DFT results

formula, symmetry, system, method, remark, result
NdCrOSe2, C2/m, -, r²SCAN, -, formation energy -2.09 eV/atom
Ba6Ru2ON6, R-3, -, r²SCAN, -, upper limit of the phonon spectrum 764 1/cm; first moment of the normalized phonon density of states 213 1/cm; Debye temperature θD from the average phonon frequency 408 K; largest gap in the vibrational density of states (VDOS) 268 1/cm; zero-point energy correction 39.6 meV atom⁻¹; specific heat at constant volume at 298 K 0.295 J g⁻¹ K⁻¹
SrNi(SO4)2, R-3, -, r2SCAN+U, -, one-dimensional rms displacement of Sr atoms at 0 K 0.046 Å; one-dimensional rms displacement of Ni atoms at 0 K 0.041 Å; one-dimensional rms displacement of S atoms at 0 K 0.040 Å; one-dimensional rms displacement of O atoms at 0 K 0.059 Å
Ba2Cu2HfS5, C2/m, at 300 K, r²SCAN, -, "κ-weighted median phonon group velocity for transport along the least conductive direction 1.4 km/s; median phonon lifetime (heat-carrying modes, minimum-κ direction) 12 ps"
CaB12H12, C2/c, holes, r2SCAN+SOC, "The holes are so heavy that they may hop rather than move in bands, which the calculation assumes", S at carrier concentration 1e+18 cm⁻³ and T = 600 K 819 μV K⁻¹; S at carrier concentration 1e+19 cm⁻³ and T = 600 K 621 μV K⁻¹; S at carrier concentration 1e+20 cm⁻³ and T = 600 K 423 μV K⁻¹; S at carrier concentration 1e+21 cm⁻³ and T = 600 K 229 μV K⁻¹
chalcopyrite CuAlS2, -, -, r²SCAN, -, electron-phonon contribution to the band gap temperature coefficient at room temperature (fixed lattice) -0.31 meV/K; zero-point vibrational correction to the bandgap without lattice expansion -97 meV; explicit electron-phonon contribution to the Eg shift at room temperature (zero-point plus thermal) -154 meV
BaVTeO6, P-31c, at 600 K, r²SCAN, -, median mean free path of heat-carrying phonons 7.9 nm; thermal-conductivity-weighted median phonon group velocity 2.6 km/s; median lifetime of the phonons responsible for heat conduction 3.5 ps
AgCr4SnSe8, F-43m, -, r²SCAN, -, Fermi-level DOS including spin-orbit effects 0.26 per eV per atom
La4Zr3O12, P-1, electrons, r2SCAN+SOC, -, peak τ-scaled power factor σS²/τ at room temperature 8.9 ×10¹⁰ W/(m K² s); peak τ-scaled power factor σS²/τ at 600 K 15 ×10¹⁰ W/(m K² s); peak τ-scaled power factor σS²/τ at 900 K 17 ×10¹⁰ W/(m K² s)
FeRuTe4, P2/m, at 300 K, r²SCAN, -, force from third-order IFCs as % of that from second-order IFCs at classical thermal displacements 12; four-phonon percentage of the total scattering rate of heat-carrying phonons 3; coherence contribution to lattice thermal conductivity in percent 0.00
In4GeSb2Te, I-42m, at 600 K, r2SCAN+rVV10, -, median mean free path of heat-carrying phonons 57 nm; thermal-conductivity-weighted median phonon group velocity 1.8 km/s; median lifetime of the phonons responsible for heat conduction 32 ps
Na2ZrGe2O7, P-1, -, r²SCAN, -, upper limit of the phonon spectrum 957 1/cm; frequency of the highest longitudinal optical (LO) mode at the Γ point 957 1/cm; first moment of the normalized phonon density of states 359 1/cm; Debye temperature θD from the average phonon frequency 688 K; largest gap in the vibrational density of states (VDOS) 115 1/cm; zero-point energy correction 66.7 meV atom⁻¹
LiCuO2, C2/m, at 300 K, r²SCAN, -, lattice thermal conductivity κL of an individual 100 nm crystallite along the a axis 4.5 W m-1 K-1; phonon thermal conductivity in the b direction inside one 100 nm grain 28 W m-1 K-1; intragranular κ_lat along the c axis (grain size 100 nm) 5.2 W m-1 K-1
Cs3AlGe2O7, C2/c, holes, HSE06+SOC, "The holes are so heavy that they may hop rather than move in bands, which the calculation assumes", S at carrier concentration 1e+18 cm⁻³ and T = 300 K 774 μV K⁻¹; S at carrier concentration 1e+19 cm⁻³ and T = 300 K 576 μV K⁻¹; S at carrier concentration 1e+20 cm⁻³ and T = 300 K 377 μV K⁻¹; S at carrier concentration 1e+21 cm⁻³ and T = 300 K 174 μV K⁻¹
BaAl2Te2Se2, Cccm, holes, r2SCAN+SOC, -, S at carrier concentration 1e+18 cm⁻³ and T = 900 K 660 μV K⁻¹; S at carrier concentration 1e+19 cm⁻³ and T = 900 K 462 μV K⁻¹; S at carrier concentration 1e+20 cm⁻³ and T = 900 K 267 μV K⁻¹; S at carrier concentration 1e+21 cm⁻³ and T = 900 K 96 μV K⁻¹
MgSe, P63/m, -, r2SCAN+rVV10, -, avg. on-site spring constant k of Mg 99 N/m; avg. on-site spring constant k of Se 109 N/m